Calculated properties

rev-vdW-DF2 predicts that WVS2Se2 (P3m1, No. 156) has an electronic density of states near the Fermi level (within about 0.2 eV) of 0.542 states/eV per atom.
MS-B86bl gives LiLuNiPb (F-43m) ((001)-plane biaxial strain: +1.5%, cell clamped out of plane) a strain energy of 3.757 meV atom⁻¹ and an average in-plane stress (σ<sub>xx</sub> + σ<sub>yy</sub>)/2 (tensile > 0) of 2.900 GPa.
PBEsol predicts that Ti<sub>5</sub>Pb (Cmmm) (+1% (001) biaxial strain) has an electronic density of states near the Fermi level (within about 0.2 eV) of 1.244 states/eV per atom, a strain energy of 0.962 meV atom⁻¹ and an average in-plane stress (σ<sub>xx</sub> + σ<sub>yy</sub>)/2 (tensile > 0) of 1.058 GPa.
rMGGAC gives K<sub>2</sub>CdGeO<sub>4</sub> (I-4) (remark: doubtful) a harmonic mean of the directional hole effective masses of 5.524 m0.
SevenNet-l3i5 (machine-learned potential) predicts that ordered Mg<sub>0.25</sub>Hg<sub>0.75</sub>S<sub>0.5</sub>Se<sub>0.5</sub> (R3m) has a bulk modulus K of 45 GPa.
MACE-MPA-0 (machine-learned potential) predicts that SmMgPO (R-3m) has a stiffness matrix element C44 of 62.91 GPa, a Poisson's ratio (Voigt–Reuss–Hill average) of 0.269, a longitudinal sound speed in the polycrystalline material of 5.759 km s⁻¹, a shear sound speed (polycrystalline) of 3.238 km s⁻¹ and a Debye characteristic temperature from elastic data of 406.3 K.
r2SCAN+D3(BJ) predicts that In<sub>2</sub>Se<sub>5</sub> (Cc) (under uniaxial strain of -3% in the [100] direction) has a longest In bond length in the first coordination shell of 2.736 angstrom and an average strain perpendicular to the loading direction of 0.747 %.
PBEsol gives TaV<sub>2</sub>MoO<sub>6</sub> (R3) (-0.8% (0001) biaxial strain) (remark: doubtful: the cells may differ in a second way, such as a distortion that only some of them made, so their differences needn't come from the stated change) a magnetization M of 0.31 μB per atom.
PBEsol predicts that ordered CuSn<sub>0.5</sub>Si<sub>0.5</sub>P<sub>2</sub> (Aem2) has an electronic density of states near the Fermi level (within about 0.4 eV) of 0.392 states/eV per atom and an energy relative to the I-4 ordering of 19.55 meV atom⁻¹.
HSE06+D3 gives HfSn2S2Se4 (Cm) (+1.6% uniaxial strain along [010]) a unit-cell edge length a of 14.28 angstrom, a b-axis length of 3.794 angstrom, a unit-cell edge length c of 8.909 angstrom, a crystal density of 5.703 g/cm3, a mean nearest-neighbour distance of 2.625 angstrom and a shortest Sn–neighbor distance in the first coordination shell of 2.592 angstrom.
r²SCAN gives Cu<sub>2</sub>GeSb<sub>2</sub> (I-42d) a formation energy of 0.27 eV per atom.
r²SCAN gives Ag<sub>3</sub>GeF<sub>7</sub> (R3m) (remark: doubtful) a harmonic mean of the directional hole effective masses of 3.922 m0.